Simulation summary

Fe2InSi (space group P4/mmm) (spins alternating (100) planes) was studied in HSE06 hybrid DFT, where its calculated energy gap equals 0.00 eV.
Within AM05, CaPt2AlSi (space group P4/nmm) is found to have a calculated energy gap of 0.00 eV.
Within CAM-B3LYP, Mg6TiO8 (space group Fm-3m) is found to have a calculated energy gap of 8.79 eV.
ZrTiZnGa (space group I-4m2) (-1.2% biaxial strain in the (001) plane) was studied in v2-sregTM, where its calculated energy gap equals 0.00 eV.
Ge2H12B2N2 (space group P21/c) was studied in HISS, where its calculated energy gap equals 5.58 eV.
Within DFT-LDA, TaNb2W4Ti (space group R-3m) is found to have a calculated energy gap of 0.00 eV.
Fr2AgBr6 (space group Fm-3m) was studied in HSE06 hybrid DFT, where its calculated energy gap equals 0.00 eV.
Within HSE06 hybrid DFT, NdRu2AsP (space group I4mm) is found to have a calculated energy gap of 0.00 eV.